gas-phase DI process e⁻ + Mo(C6H6)(CO)2 → 2e⁻ + Mo(CO)2⁺ + C6H6 by B2GP-PLYP-D3(BJ)//ωB97X-D3(BJ) (remark: not checked against measurements) → thermochemical threshold energy at 0 K 10.41 eV
gas-phase ion-pair formation e⁻ + InBr3(NCMe) → InBr2(NCMe)⁺ + Br⁻ + e⁻, NCMe: acetonitrile by B2GP-PLYP-D3(BJ)//ωB97X-D3(BJ) (remark: not checked against measurements) → thermochemical threshold energy at 0 K 6.69 eV
gas-phase negative ion formation via e⁻ + MoCl(CO)4 → Mo(CO)4 + Cl⁻ by PBE0-D3(BJ)//ωB97X-D3(BJ) (remark: not checked against measurements) → thermochemical threshold energy at 0 K -0.46 eV
electron-impact ion-pair formation from gas-phase GeH2FCl giving GeH2Cl⁺ and F⁻ by r2SCAN-D4//ωB97X-D3(BJ) (remark: not checked against measurements) → thermochemical threshold energy at 0 K 10.12 eV
dissociative ionization of gaseous CCl4 into CCl3 + Cl⁺ + 2 e⁻ by electron impact by B2GP-PLYP-D3(BJ)//ωB97X-D3(BJ) (remark: this method's mean absolute error is over its lab check's limit) → thermochemical threshold energy at 0 K 15.69 eV
gas-phase dissociative ionization e⁻ + WF6(SMe2) → WF6 + Me2S⁺ + 2 e⁻ by B2GP-PLYP-D3(BJ)//ωB97X-D3(BJ) (remark: not checked against measurements) → thermochemical threshold energy at 0 K 8.71 eV
gas-phase dissociative ionization e⁻ + SeMe(SMe) → SeMe + SMe⁺ + 2 e⁻ by PBE0-D3(BJ)//ωB97X-D3(BJ) (remark: not checked against measurements) → thermochemical threshold energy at 0 K 11.51 eV
gas-phase dissociative electron attachment e⁻ + PhCF3 → C7H5F2 (SMILES F[C](F)c1ccccc1) + F⁻, parent molecule: trifluoromethylbenzene by ωB97M-V//ωB97X-D3(BJ) (remark: not checked against measurements) → thermochemical threshold energy at 0 K 1.76 eV
gas-phase dissociative electron attachment e⁻ + GeMe3(SiCl3) → GeMe2(SiCl3)⁻ + CH3 by ωB97M-V//ωB97X-D3(BJ) (remark: not checked against measurements) → thermochemical threshold energy at 0 K 0.92 eV
gas-phase negative ion formation via e⁻ + IrCl(PF3) → Ir(PF3) + Cl⁻ by PBE0-D3(BJ)//ωB97X-D3(BJ) (remark: not checked against measurements) → thermochemical threshold energy at 0 K -0.05 eV
F-atom loss on electron ionization of gaseous RuO2F2 (products: RuO2F⁺ + F + 2 e⁻) by CCSD(T)//ωB97X-D3(BJ) (remark: not checked against measurements; some of this molecule's thresholds have a large triples correction; a ground state's spin is unsure; spin-contaminated) → thermochemical threshold energy at 0 K 14.10 eV
the gas-phase dissociative electron attachment e⁻ + Zn(SiCl3)Cl → ZnCl + SiCl3⁻ by ωB97M-V//ωB97X-D3(BJ) (remark: not checked against measurements) → thermochemical threshold energy at 0 K 0.09 eV